Computed values

- V2Ru in I4/mmm, Pd substituting for Ru, 1 in 9: MACE-MPA-0 (machine-learned potential) ΔE_sub 1.17 eV
- Mn2GeBr6 in C2/m, no. 12, freestanding sheet, 1 layer: vdW-DF-C09 magnetic moment 1.11 Bohr magnetons per atom